1. monoclinic Al3Zr in C2/m, no. 12, Ta atom occupying a Zr lattice site, 1 in 8: r2SCAN meta-GGA substitutional energy 1.06 eV
2. orthorhombic Ta2S5 in Pmmn, no. 59, W atom occupying a Ta lattice site, 1 in 8: DFT (PBEsol) substitutional energy 1.53 eV
3. ZnIn2S4 in P63mc, Ga substituting for Zn, 1 in 6: PBE+D3(BJ) substitutional energy -0.04 eV
4. monoclinic Cu3Se2 in Cm, no. 8, In atom occupying a Cu lattice site (7-fold site), 1 in 18: DFT (PBEsol) substitutional energy -0.04 eV
5. tetragonal TaAlPb2O6 in P4/mmm, no. 123, Cl atom occupying an O lattice site (next to 1 Al and 1 Ta), 1 in 18: DFT (PBEsol) (remark: doubtful: it includes the strain energy of another functional's geometry) substitutional energy 4.74 eV
6. monoclinic MoTiPdS6 in Cm, no. 8, Sb atom occupying a S lattice site (site 4 of 6), 1 in 18: PBE+D3(BJ) substitutional energy 0.76 eV
7. trigonal TiSiC2 in P3m1, no. 156, Ta atom occupying a Ti lattice site (site 3 of 4), 1 in 12: DFT (PBE) (remark: doubtful: it includes the strain energy of another functional's geometry) substitutional energy 0.80 eV
8. Pt4TeS3Se4 in P3m1, As substituting for Se (site 2 of 2), 1 in 12: DFT (PBE) (remark: doubtful: it includes the strain energy of another functional's geometry) substitutional energy 0.37 eV
9. monoclinic SnTiS4 in P2/m, no. 10, Ga atom occupying a Sn lattice site, 1 in 4: DFT (PBE) (remark: doubtful: it includes the strain energy of another functional's geometry) substitutional energy -0.07 eV
10. trigonal Si3CGe2 in P3m1, no. 156, P atom occupying a C lattice site, under +2.25% of biaxial strain in the (0001) plane (on the ordered crystal's own axes), 1 in 4: DFT (PBEsol) substitutional energy -2.73 eV
11. tetragonal Zr3Si5C8 in P-4, no. 81, P atom occupying a Si lattice site (site 4 of 4), 1 in 10: DFT (PBEsol) (remark: doubtful: it includes the strain energy of another functional's geometry) substitutional energy 1.24 eV
12. rhombohedral ordered AlP0.5As0.5 in R3m, no. 160, N atom occupying a P lattice site, 1 in 7: PBE+D3(BJ) (remark: doubtful: it includes the strain energy of another functional's geometry) substitutional energy -0.14 eV
13. hexagonal Pd3Mg2O8 in P63mc, no. 186, Cu atom occupying a Pd lattice site, 1 in 6: r2SCAN meta-GGA (remark: doubtful: it includes the strain energy of another functional's geometry) substitutional energy 0.65 eV
14. trigonal ordered MoSe0.5Te1.5 in P3m1, no. 156, As atom occupying a Se lattice site, 1 in 4: SevenNet-l3i5+D3(BJ) (machine-learned potential) substitutional energy 0.71 eV
15. B20 CoSi, Ge atom occupying a Si lattice site, 1 in 16: DFT (PBEsol) (remark: doubtful) substitutional energy 1.02 eV
16. trigonal NbTaHfC3 in P-3m1, no. 164, Zr atom occupying a Hf lattice site, 1 in 6: SCAN (remark: doubtful: it includes the strain energy of another functional's geometry) substitutional energy 0.20 eV
17. rhombohedral ordered Mg0.5Cd0.25Zn0.25S in R3m, no. 160, Cl atom occupying a S lattice site (next to 3 Mg and 1 Zn), 1 in 16: r2SCAN meta-GGA (remark: doubtful) substitutional energy 1.38 eV
18. 3C-Ag, Pd on a lattice site, 1 in 27: r2SCAN meta-GGA (remark: doubtful) substitutional energy -0.47 eV
19. monoclinic NbTaO5 in Pm, no. 6, F atom occupying an O lattice site (next to 2 Ta), 1 in 20: SevenNet-0+D3(BJ) (machine-learned potential) substitutional energy -0.64 eV
20. trigonal Sn6C5Ge in P3m1, no. 156, Al atom occupying a Sn lattice site (site 2 of 6), 1 in 18: DFT (PBEsol) substitutional energy -1.76 eV
21. monoclinic Ge4Si3C3 in Cm, no. 8, Al atom occupying a Ge lattice site (site 3 of 4), 1 in 12: DFT (PBEsol) substitutional energy -1.01 eV
22. hexagonal ordered W0.5Mo0.5SSe in P-6m2, no. 187, Nb atom occupying a Mo lattice site, 1 in 4: DFT-LDA (remark: doubtful: it includes the strain energy of another functional's geometry) substitutional energy -0.78 eV
23. VCo2Si6 in P-3m1, Sn substituting for Si (next to 1 Co, 3 Si and 3 V), 1 in 24: DFT (PBE) substitutional energy 1.08 eV
24. rhombohedral W2Zr2C3 in R3m, no. 160, Cl atom occupying a C lattice site (site 2 of 3), 1 in 12: r2SCAN meta-GGA substitutional energy 1.69 eV
25. rhombohedral Si4CGe3 in R3m, no. 160, Co atom occupying a Si lattice site (next to 1 C), 1 in 16: MACE-MPA-0 (machine-learned potential) substitutional energy 0.41 eV
26. InSb-I, Sn atom occupying a Sb lattice site, 1 in 16: DFT (PBEsol) (remark: doubtful) substitutional energy 0.54 eV
27. tetragonal Al4CuRh in I422, no. 97, Zn atom occupying an Al lattice site, 1 in 16: DFT (PBE) substitutional energy 0.48 eV
28. trigonal ordered Mg0.25Zn0.75O in P3m1, no. 156, Cl atom occupying an O lattice site (site 1 of 4), 1 in 16: revPBE (remark: doubtful: it includes the strain energy of another functional's geometry) substitutional energy 2.33 eV
29. orthorhombic ordered Ag2S0.5Se0.5 in Amm2, no. 38, As atom occupying a S lattice site, 1 in 4: DFT (PBE) substitutional energy 1.06 eV
30. tetragonal SiC7 in P-42m, no. 111, H atom occupying a C lattice site (site 1 of 3), under +0.8% of biaxial strain in the (001) plane, 1 in 28: PET-OMat-S (machine-learned potential) substitutional energy 0.31 eV
31. rhombohedral In7PAs6 in R3, no. 146, Pb atom occupying an In lattice site (site 1 of 3), 1 in 14: r2SCAN meta-GGA substitutional energy 1.42 eV
32. Ba3Sr3P4O16 in C2/m, F substituting for O (site 1 of 6), 1 in 16: SevenNet-0+D3(BJ) (machine-learned potential) substitutional energy 2.04 eV